First-principles data

crystal & symmetry & functional & result & experimental value \\
\hline
Cs$_{2}$HgTe & Fm$\bar{3}$m, cubic & r²SCAN & crystal density 5.42 g/cm3; decomposition energy ΔE$_{d}$ (compound minus competing phases) 8 meV atom⁻¹; cohesive energy 1.95 eV atom⁻¹ & - \\
CaB$_{2}$C$_{6}$ & Amm2, orthorhombic & r²SCAN+rVV10 & crystal density 2.17 g/cm3; decomposition energy ΔE$_{d}$ (compound minus competing phases) 48 meV atom⁻¹; cohesive energy 6.98 eV atom⁻¹ & - \\
Tm$_{3}$Cu$_{4}$Si$_{4}$ & Immm, orthorhombic & r²SCAN & crystal density 8.20 g/cm3; decomposition energy ΔE$_{d}$ (compound minus competing phases) -10 meV atom⁻¹; electronic density of states at the Fermi level N(E$_{F}$) 0.20 per eV per atom & - \\
spinel CdIn2Se4 & Fd-3m & r²SCAN & crystal density 5.84 g/cm3; decomposition energy ΔE$_{d}$ (compound minus competing phases) 19 meV atom⁻¹; cohesive energy 3.00 eV atom⁻¹ & CdIn2Se4 (P-42m): density 5.54 g/cm³ (direct experimental density, not x-ray) \\